First-principles data

## AlF (P-3)
DFT-r2SCAN results
formation energy: -2.39 eV per atom

## Cu2CrO5 (C2/c)
DFT-HSE06 results
atomic volume: 11.6 Å³ per atom

## CuSbTe2 (R-3m)
r²SCAN+rVV10 results
atomic volume: 25.2 Å³ per atom

## CuFeO3 (R-3)
the RPA on the spins' coupling (on r²SCAN+U's orbitals) results
E_AFM − EFM (RPA): -263 meV per magnetic atom